Q: What does GGA-PBEsol give for Ag$_{2}$CdMg$_{3}$ (P4/mmm) (remark: doubtful: the k-mesh, or the interpolation on it, may be too coarse)?
A: The DOS within ~0.2 eV of E$_{F}$ is 0.276 states/eV per atom.

Q: What does rMS-RPBEl give for SnZnH$_{6}$ (R-3) (remark: doubtful)?
A: The DOS within ~0.2 eV of E$_{F}$ is 0.118 states/eV per atom.

Task: estimate the rev-vdW-DF2 result for HfTa$_{2}$S$_{2}$Se$_{4}$ (P3m1).
Answer: DOS within ~0.2 eV of E$_{F}$ 0.619 states/eV per atom

Task: estimate the r2SCAN meta-GGA result for V$_{2}$Ti$_{2}$C$_{3}$ (R3m) (biaxially strained by +2% in the (0001) plane).
Answer: DOS within ~0.2 eV of E$_{F}$ 0.435 states/eV per atom, strain energy 11.56 meV/atom and average in-plane normal stress (+ tensile, − compressive) 8.784 GPa

Q: What does PBEsol+U+SOC give for UYO$_{4}$ (P4/mmm) (biaxially strained by +1.6% in the (001) plane) (remark: doubtful)?
A: The DOS within ~0.2 eV of E$_{F}$ is 0.197 states/eV per atom.

Q: What does DFT-LDA give for L12 Ru$_{3}$Nb?
A: The DOS within ~0.2 eV of E$_{F}$ is 1.110 states/eV per atom and the mean magnitude of the group velocity on the Fermi surface is 4.837 10⁵ m/s.

Task: estimate the HSE06 hybrid DFT result for CoNiFe6 (Cmmm) (+4.5% shear strain between [010] and [100]).
Answer: DOS within ~0.2 eV of E$_{F}$ 0.410 states/eV per atom, degree of spin polarisation around E$_{F}$ -48.29 %, largest local magnetic moment (spin contribution) 3.131 μ_B, strain energy 3.342 meV/atom and shear stress component 1.220 GPa

Task: estimate the HSEsol result for BiAu$_{2}$Sr$_{2}$ (P4/mbm).
Answer: DOS within ~0.2 eV of E$_{F}$ 0.448 states/eV per atom and ΔE (vs. Cmmm phase) 79.19 meV/atom

Task: estimate the GGA-PBEsol result for Ni3Si (Pm-3m) (+2.4% shear strain between [110] and [001]).
Answer: DOS within ~0.2 eV of E$_{F}$ 0.552 states/eV per atom, mean magnitude of the group velocity on the Fermi surface 1.505 10⁵ m/s, strain energy 2.769 meV/atom and shear stress component 3.551 GPa

Task: estimate the SCAN result for Zn$_{3}$CoLa (Pm-3m) (pressurized to 10 GPa).
Answer: DOS within ~0.2 eV of E$_{F}$ 0.574 states/eV per atom and largest local magnetic moment (spin contribution) 0.781 μ_B

Q: What does GGA-PBEsol give for Ba2CuO3 (Immm) (+3.6% biaxial strain in the (001) plane)?
A: The DOS within ~0.2 eV of E$_{F}$ is 0.118 states/eV per atom, the strain energy is 17.84 meV/atom and the average in-plane normal stress (+ tensile, − compressive) is 4.642 GPa.

Task: estimate the GGA-PBEsol result for CdPt$_{3}$Mg$_{4}$ (P4/mmm).
Answer: DOS within ~0.2 eV of E$_{F}$ 0.304 states/eV per atom